First-principles data

Task: estimate the r2SCAN+rVV10 result for a (0 0 1) slab of orthorhombic potassium tetraselenotungstate (#62).
Answer: surface energy γ 0.19 J/m2

Q: What does r2SCAN+rVV10 give for a (1 1 1) slab of orthorhombic Co<sub>3</sub>Al<sub>2</sub>B<sub>2</sub> (#65) (non-spin-polarized)?
A: The surface energy γ is 2.12 J/m2.

Task: estimate the DFT (r2SCAN) result for a (1 0 0) slab of monoclinic monocalcium aluminate (#14).
Answer: surface energy γ 1.35 J/m2

Task: estimate the DFT (r2SCAN) result for a (0 1 2) slab of orthorhombic palladium monosilicide.
Answer: surface energy γ 1.25 J/m2

Task: estimate the DFT (r2SCAN) result for a (3 1 0) slab of cubic quadruple perovskite SrMn<sub>7</sub>O<sub>12</sub>.
Answer: surface energy γ 1.43 J/m2

Task: estimate the DFT (r2SCAN) result for a (0 1 0) slab of orthorhombic Sr<sub>2</sub>CdAs<sub>2</sub> (#36).
Answer: surface energy γ 0.77 J/m2

Q: What does DFT-LDA give for the (331) surface of NiSi2 (Fm-3m) (no spin)?
A: The surface energy γ is 1.42 J/m2.

Task: estimate the DFT (r2SCAN) result for a (1 0 7) slab of tetragonal La<sub>3</sub>Ni<sub>4</sub>P<sub>4</sub>O<sub>2</sub> (#139) (non-spin-polarized).
Answer: surface energy γ 1.12 J/m2